DFT results

| crystal | symmetry | theory | density of states within about 0.4 eV of the Fermi level [states/eV per atom] |
|---|---|---|---|
| KRuO3 | R-3 | r2SCAN | 0.371 |